{"compound": "amorphous Si3N4 with 4.3 NH2 and 4.3 NH per nm²", "system": "reaction [C2F3O2]* + Mo(CO)6 → [C2F3O2]Mo(CO)5* + CO at a full inhibitor layer of CF3COOH (bound by CF3COOH + NH2* → C2O2F3* + NH3; 3.4 per nm²), 1.16 nm² cell, gas at 10 Pa", "method": "transition-state theory on r²SCAN+rVV10", "remark": "not checked against measurements; its edge-sharing tetrahedra may be unusually reactive; one patch of a glass that a learned potential made; the slab has a lower form; with estimated vibrations", "Arrhenius activation energy of the reaction from the adsorbed state (250 °C) [eV]": 1.49, "log10 of the prefactor of the reaction from the adsorbed state in s⁻¹ (250 °C)": 12.6, "log10 of the rate constant of the reaction from the adsorbed state in s⁻¹ (250 °C)": -1.8, "log10 of the reverse rate constant in s⁻¹ (250 °C)": 10.2, "log10 of the reaction probability per collision (250 °C)": -12.6}
{"compound": "bare Ru(0001)", "system": "reaction Hf(NMe2)4 → C8H23HfN4* + H* (by C-H scission; Hf(NMe2)4 = tetrakis(dimethylamido)hafnium) at a full inhibitor layer of chlorotrimethylsilane (bound by SiMe3Cl → SiC3H8Cl* + ½ H2; 1.9 per nm²), less one molecule per cell,, 1.57 nm² cell, gas at 10 Pa", "method": "transition-state theory on rev-vdW-DF2//r²SCAN+rVV10", "remark": "not checked against measurements; the inhibitors move aside, over an unknown barrier; the reference layer relaxed to a lower form; with estimated vibrations", "Arrhenius activation energy of the reaction from the adsorbed state (250 °C) [eV]": 0.26, "log10 of the rate constant of the reaction from the adsorbed state in s⁻¹ (250 °C)": 10.6, "log10 of the reverse rate constant in s⁻¹ (250 °C)": 5.9, "log10 of the reaction probability per collision (250 °C)": 0.0}
{"compound": "amorphous HfO2 with 6.7 OH per nm²", "system": "reaction [C4H10O3Si]H* + HfCp(NMe2)3 → [C4H10O3Si]Hf(C5H5)(NMe2)2* + HNMe2 (HfCp(NMe2)3 = (cyclopentadienyl)tris(dimethylamido)hafnium) at a full inhibitor layer of butyltrihydroxysilane (bound by Si(nBu)(OH)3 + OH* → SiC4H11O3* + H2O; 4.2 per nm²), 1.19 nm² cell, gas at 10 Pa", "method": "transition-state theory on rev-vdW-DF2//r²SCAN+rVV10", "remark": "not checked against measurements; from a constrained structure, not a true saddle; one patch of a glass that a learned potential made; the reference layer relaxed to a lower form; with estimated vibrations", "Arrhenius activation energy of the reaction from the adsorbed state (250 °C) [eV]": 0.67, "log10 of the rate constant of the reaction from the adsorbed state in s⁻¹ (250 °C)": 1.6, "log10 of the reaction probability per collision (250 °C)": -12.2}
{"compound": "bare molybdenum(110)", "system": "reaction [C4H4N]* + Mo(CO)6 → [C4H4N]Mo(CO)5* + CO at a full inhibitor layer of pyrrole (bound by pyrrole → C4H4N* + ½ H2; 4.6 per nm²), 10 Pa gas pressure, 1.54 nm² cell", "method": "transition-state theory on optB88-vdW//r²SCAN+rVV10", "remark": "not checked against measurements; with estimated vibrations", "Arrhenius activation energy of the reaction from the adsorbed state (250 °C) [eV]": 0.86, "log10 of the rate constant of the reaction from the adsorbed state in s⁻¹ (250 °C)": 0.6, "log10 of the reverse rate constant in s⁻¹ (250 °C)": 8.1, "log10 of the reaction probability per collision (250 °C)": -10.1}